First-principles data

When N on O's site in monoclinic ZrO2 (space group P21/c) (charge 0, spin 1/2, on the O site with 3 Zr at a mean 2.09 Å, about C1 symmetry, nucleus: Zr with 6 O at 2.07 to 2.28 Å and 1 N at 2.12 Å, 2.12 Å from the atom with the most spin) is calculated with DD-PBE0 on HSE06 geometries (remark: this charge is never the stable one), the CQ(⁹¹Zr) is -22.3 MHz and the Voronoi spin population of the atom is 0.005 electrons.